Computed values

Calculations on a vdW trilayer of MoS2 (AbA, bottom), WS2 (CaC, middle) and MoS2 (AbA, top) (sites lettered from the bottom, anions in capitals, strained to a common lattice) with rev-vdW-DF2 with spin-orbit coupling (remark: not checked against measurements) yield an Ev(Γ) vs. top-surface vacuum level of -5.539 eV, a fraction of the VBM state localized on layer 1 from the bottom of 19 %, a fraction of the VBM state localized on layer 2 from the bottom of 62 %, a fraction of the VBM state localized on layer 3 from the bottom of 19 %, a conduction-band minimum (CBM) located 0.53 of the way from Γ to K, measured from the upper-surface vacuum level of -4.499 eV and a contribution of layer 1 from the bottom to the conduction band minimum of 29 %.

With HSE06 on r²SCAN+rVV10 geometries, we obtain for two-layer InSe in parallel orientation (lower layer AbbA, upper layer BccB) (under a vertical pressure of 1 GPa, sites lettered from the bottom, anions in capitals) (remark: not checked against measurements) a valence band edge relative to the vacuum level above the top surface (at 0.17 of the distance from Γ to M) of -6.078 eV, a fraction of the VBM state localized on layer 1 from the bottom of 51 %, a fraction of the VBM state localized on layer 2 from the bottom of 49 %, a zone-center conduction-band minimum (CBM) measured from the upper-surface vacuum level of -4.287 eV, a contribution of layer 1 from the bottom to the conduction band minimum of 48 % and a contribution of layer 2 from the bottom to the conduction band minimum of 52 %.

Calculations on a bilayer of WSSe (S-W-Se from the bottom) on MoSSe (Se-Mo-S from the bottom) in AbA BcB stacking (sites lettered from the bottom, anions in capitals, strained to a common lattice) with optB86b-vdW (remark: not checked against measurements) yield an E_VBM − E_vac (top side) of -4.784 eV and a conduction band minimum relative to the top vacuum level of -3.854 eV.

Calculations on AbA/BcB/CaC-stacked 3-layer WSe2 (sites lettered from the bottom, anions in capitals) with optB86b-vdW (remark: not checked against measurements) yield an E_VBM − E_vac (top side) of -5.147 eV and a conduction band minimum relative to the top vacuum level of -3.953 eV.

Calculations on monolayer MoS2 on a polar monolayer of CuBiP2S6 (2×2 on 1×1 cells, the polar layer strained to fit, the polar layer's dipole towards MoS2, which lies on its side with the Cu) with HSE06 on r²SCAN+rVV10 geometries (remark: not checked against measurements) yield a valence band maximum relative to the vacuum above (at Γ in the supercell's folded zone) of -6.281 eV, a fraction of the VBM state localized on layer 1 from the bottom of 12 %, a fraction of the VBM state localized on layer 2 from the bottom of 88 %, a conduction band minimum relative to the vacuum above (at K in the supercell's folded zone) of -4.212 eV, a contribution of layer 1 from the bottom to the conduction band minimum of 0.00 % and a contribution of layer 2 from the bottom to the conduction band minimum of 100 %.

With HSE06 on r²SCAN+rVV10 geometries, we obtain for an anti-aligned ZrSe2-on-GaSe bilayer in the AbbA BaC registry (sites lettered from the bottom, anions in capitals, strained to a common lattice) (remark: not checked against measurements) an Ev(Γ) vs. top-surface vacuum level of -6.131 eV, a fraction of the VBM state localized on layer 1 from the bottom of 0.00 %, a fraction of the VBM state localized on layer 2 from the bottom of 100 %, a CB edge position (M point) vs. top vacuum level of -5.026 eV, a contribution of layer 1 from the bottom to the conduction band minimum of 1 % and a contribution of layer 2 from the bottom to the conduction band minimum of 99 %.

Calculations on a parallel bilayer of CdI2-type CaCl2 on InSe in AbbA BcA stacking (sites lettered from the bottom, anions in capitals, strained to a common lattice) with rev-vdW-DF2 (remark: not checked against measurements) yield an E_VBM − E_vac (top side) of -6.015 eV and a conduction band minimum relative to the top vacuum level of -4.545 eV.

Calculations on a 4-layer stack of WS2 in AbA CaC AbA BcB stacking (sites lettered from the bottom, anions in capitals) with LDA (remark: not checked against measurements) yield an E_VBM − E_vac (top side) of -5.394 eV and a conduction band minimum relative to the top vacuum level of -4.391 eV.

With rev-vdW-DF2 with spin-orbit coupling, we obtain for a 4-layer stack of BN in Ab Bc Ab Bc stacking (sites lettered from the bottom, anions in capitals) (remark: not checked against measurements) a VBM energy at K with the top-side vacuum level set to zero of -5.903 eV, a fraction of the VBM state localized on layer 1 from the bottom of 98 %, a fraction of the VBM state localized on layer 2 from the bottom of 0.00 %, a fraction of the VBM state localized on layer 3 from the bottom of 2 %, a fraction of the VBM state localized on layer 4 from the bottom of 0.00 % and a CB edge position (M point) vs. top vacuum level of -1.590 eV.

With HSE06 on r²SCAN+rVV10 geometries, we obtain for a 5-layer stack of MoS2 in AbA CaC BcB CaC AbA stacking (sites lettered from the bottom, anions in capitals) (remark: not checked against measurements) an Ev(Γ) vs. top-surface vacuum level of -5.813 eV, a fraction of the VBM state localized on layer 1 from the bottom of 8 %, a fraction of the VBM state localized on layer 2 from the bottom of 26 %, a fraction of the VBM state localized on layer 3 from the bottom of 32 %, a fraction of the VBM state localized on layer 4 from the bottom of 26 % and a fraction of the VBM state localized on layer 5 from the bottom of 8 %.

With LDA, we obtain for SnS-structured monolayer GeSe (at -4% biaxial strain, relaxed from a polar start) (remark: not checked against measurements) an E_VBM − E_vac (top side) of -3.650 eV and a conduction band minimum relative to the top vacuum level of -3.494 eV.

With optB86b-vdW, we obtain for a bilayer of α-In2Se3-type Ga2Se3 (fourfold side up) on α-In2Se3-type Ga2Se3 (fourfold side down) in AbBcA BcAaB stacking (sites lettered from the bottom, anions in capitals) (remark: not checked against measurements) an E_VBM − E_vac (top side) of -4.995 eV and a conduction band minimum relative to the top vacuum level of -4.243 eV.

With rev-vdW-DF2, we obtain for a bilayer of WSSe (Se-W-S from the bottom) on WSSe (S-W-Se from the bottom) in AbA BaB stacking (sites lettered from the bottom, anions in capitals) (remark: not checked against measurements) an E_VBM − E_vac (top side) of -5.883 eV and a conduction band minimum relative to the top vacuum level of -4.494 eV.

With rev-vdW-DF2 with spin-orbit coupling, we obtain for a 3-layer stack of H-MoTe2 in AbA BcB AbA stacking (sites lettered from the bottom, anions in capitals) (remark: not checked against measurements) a VBM energy at K with the top-side vacuum level set to zero of -4.897 eV, a fraction of the VBM state localized on layer 1 from the bottom of 2 %, a fraction of the VBM state localized on layer 2 from the bottom of 96 %, a fraction of the VBM state localized on layer 3 from the bottom of 2 %, a conduction-band minimum (CBM) located 0.60 of the way from Γ to K, measured from the upper-surface vacuum level of -4.058 eV and a contribution of layer 1 from the bottom to the conduction band minimum of 30 %.

Calculations on an antiparallel bilayer of PtSe2 in AbC AcB stacking (under a vertical pressure of 2 GPa, sites lettered from the bottom, anions in capitals) with rev-vdW-DF2 (remark: not checked against measurements) yield an E_VBM − E_vac (top side) of -5.102 eV and a conduction band minimum relative to the top vacuum level of -4.723 eV.

Calculations on an antiparallel bilayer of GaS in AbbA CbbC stacking (sites lettered from the bottom, anions in capitals) with optB86b-vdW (remark: not checked against measurements) yield an E_VBM − E_vac (top side) of -6.105 eV and a conduction band minimum relative to the top vacuum level of -3.994 eV.

With rev-vdW-DF2, we obtain for a van der Waals heterostructure of monolayer ZrSe2 on polar monolayer In2S3 (α-In2Se3 structure) (1×1 on 1×1 cells, the polar layer strained to fit, the polar layer's dipole away from ZrSe2, which lies on its sixfold side) (remark: not checked against measurements; rough, as the gap is nearly or fully closed) an E_VBM − E_vac (top side) of -5.760 eV and a conduction band minimum relative to the top vacuum level of -5.677 eV.

With optB86b-vdW, we obtain for 3R-stacked bilayer MoSe2 (AbA BcB) (at +4% biaxial strain, sites lettered from the bottom, anions in capitals) (remark: not checked against measurements) an E_VBM − E_vac (top side) of -5.139 eV and a conduction band minimum relative to the top vacuum level of -4.575 eV.

Calculations on SnS-structured monolayer SnSe (at -2% strain along the armchair axis with the other axis held, relaxed from a polar start) with LDA (remark: not checked against measurements; it has no polar well) yield an E_VBM − E_vac (top side) of -4.109 eV and a conduction band minimum relative to the top vacuum level of -3.698 eV.

Calculations on a vdW trilayer of MoSe2 (AbA, bottom), MoSe2 (BaB, middle) and WSe2 (AcA, top) (sites lettered from the bottom, anions in capitals, strained to a common lattice) with rev-vdW-DF2 with spin-orbit coupling (remark: not checked against measurements) yield a VBM energy at K with the top-side vacuum level set to zero of -5.083 eV, a fraction of the VBM state localized on layer 1 from the bottom of 0.00 %, a fraction of the VBM state localized on layer 2 from the bottom of 1 %, a fraction of the VBM state localized on layer 3 from the bottom of 99 %, a conduction-band minimum (CBM) located 0.56 of the way from Γ to K, measured from the upper-surface vacuum level of -4.248 eV and a contribution of layer 1 from the bottom to the conduction band minimum of 35 %.

Calculations on monolayer MoS2 on a polar monolayer of CuGaP2Se6 (2×2 on 1×1 cells, the polar layer strained to fit, the polar layer's dipole towards MoS2, which lies on its side with the Cu) with r²SCAN+rVV10 (remark: not checked against measurements) yield a valence band maximum relative to the vacuum above (at Γ in the supercell's folded zone) of -5.774 eV, a fraction of the VBM state localized on layer 1 from the bottom of 99 %, a fraction of the VBM state localized on layer 2 from the bottom of 1 %, a conduction band minimum at the supercell Γ point relative to the vacuum level above of -4.461 eV, a contribution of layer 1 from the bottom to the conduction band minimum of 96 % and a contribution of layer 2 from the bottom to the conduction band minimum of 4 %.

With rev-vdW-DF2, we obtain for a parallel bilayer of PtS2 on HfS2 in AbC AbC stacking (sites lettered from the bottom, anions in capitals, strained to a common lattice) (remark: not checked against measurements) an E_VBM − E_vac (top side) of -6.354 eV and a conduction band minimum relative to the top vacuum level of -5.526 eV.

Calculations on an antiparallel-stacked SnSe2 bilayer in the AbC AcB configuration (sites lettered from the bottom, anions in capitals) with r²SCAN+rVV10 (remark: not checked against measurements) yield a valence band edge relative to the vacuum level above the top surface (at 0.29 of the distance from Γ to M) of -6.284 eV, a fraction of the VBM state localized on layer 1 from the bottom of 59 %, a fraction of the VBM state localized on layer 2 from the bottom of 41 %, a CB edge position (M point) vs. top vacuum level of -5.327 eV, a contribution of layer 1 from the bottom to the conduction band minimum of 37 % and a contribution of layer 2 from the bottom to the conduction band minimum of 63 %.

Calculations on monolayer SnSe2 on monolayer ZrSe2 in antiparallel AbC AcB stacking (sites lettered from the bottom, anions in capitals, strained to a common lattice) with HSE06 on r²SCAN+rVV10 geometries (remark: not checked against measurements) yield an Ev(Γ) vs. top-surface vacuum level of -6.196 eV, a fraction of the VBM state localized on layer 1 from the bottom of 99 %, a fraction of the VBM state localized on layer 2 from the bottom of 1 %, a CB edge position (M point) vs. top vacuum level of -5.062 eV, a contribution of layer 1 from the bottom to the conduction band minimum of 1 % and a contribution of layer 2 from the bottom to the conduction band minimum of 99 %.

With LDA, we obtain for a 3-layer stack of WSi2N4 in AbBcBbA BcCaCcB CaAbAaC stacking (sites lettered from the bottom, anions in capitals) (remark: not checked against measurements) an E_VBM − E_vac (top side) of -5.053 eV and a conduction band minimum relative to the top vacuum level of -3.278 eV.

With rev-vdW-DF2, we obtain for a van der Waals heterostructure of monolayer WSe2 on polar monolayer Ga2Se3 (α-In2Se3 structure) (2×2 on √3×√3 cells, rotated by 30°, the polar layer strained to fit, the polar layer's dipole away from WSe2, which lies on its sixfold side) (remark: not checked against measurements) an E_VBM − E_vac (top side) of -5.333 eV and a conduction band minimum relative to the top vacuum level of -5.042 eV.

Calculations on an antiparallel PtS2/GaS heterobilayer with AbbA CbA stacking (PtS2 on top) (sites lettered from the bottom, anions in capitals, strained to a common lattice) with r²SCAN+rVV10 (remark: not checked against measurements) yield a VBM relative to the vacuum level above (at 0.23 of the way from Γ to K) of -6.305 eV, a fraction of the VBM state localized on layer 1 from the bottom of 48 %, a fraction of the VBM state localized on layer 2 from the bottom of 52 %, a conduction band edge at a fraction 0.46 of the Γ→M path, referenced to the vacuum level above the slab of -4.648 eV, a contribution of layer 1 from the bottom to the conduction band minimum of 3 % and a contribution of layer 2 from the bottom to the conduction band minimum of 97 %.

With rev-vdW-DF2, we obtain for a van der Waals heterostructure of monolayer SnS2 on polar monolayer Ga2Se3 (α-In2Se3 structure) (1×1 on 1×1 cells, the polar layer strained to fit, the polar layer's dipole towards SnS2, which lies on its fourfold side) (remark: not checked against measurements; rough, as the gap is nearly or fully closed) an E_VBM − E_vac (top side) of -5.466 eV and a conduction band minimum relative to the top vacuum level of -5.492 eV.

With HSE06 on r²SCAN+rVV10 geometries, we obtain for single-layer SnSe2 stacked on polar single-layer CuInP2Se6 (√3×√3 on 1×1 cells, rotated by 30°, the polar layer strained to fit, the polar layer's dipole away from SnSe2, which lies on its side without the Cu) (remark: not checked against measurements) a valence band maximum relative to the vacuum above (at 0.31 of the way from Γ to K in the supercell's folded zone) of -6.545 eV, a fraction of the VBM state localized on layer 1 from the bottom of 2 %, a fraction of the VBM state localized on layer 2 from the bottom of 98 %, a conduction band minimum relative to the vacuum above (at M in the supercell's folded zone) of -5.039 eV, a contribution of layer 1 from the bottom to the conduction band minimum of 4 % and a contribution of layer 2 from the bottom to the conduction band minimum of 96 %.

With LDA, we obtain for an AbC BcA-stacked parallel PtSe2-on-HfSe2 heterobilayer (sites lettered from the bottom, anions in capitals, strained to a common lattice) (remark: not checked against measurements) an E_VBM − E_vac (top side) of -5.594 eV and a conduction band minimum relative to the top vacuum level of -5.292 eV.

With optB86b-vdW, we obtain for an antiparallel CdBr2/InSe heterobilayer with AbbA CbA stacking (CdBr2 on top) (sites lettered from the bottom, anions in capitals, strained to a common lattice) (remark: not checked against measurements) an E_VBM − E_vac (top side) of -6.051 eV and a conduction band minimum relative to the top vacuum level of -4.557 eV.

With LDA, we obtain for a parallel bilayer of PtS2 on H-MoTe2 in AbA BcA stacking (sites lettered from the bottom, anions in capitals, strained to a common lattice) (remark: not checked against measurements) an E_VBM − E_vac (top side) of -5.588 eV and a conduction band minimum relative to the top vacuum level of -4.755 eV.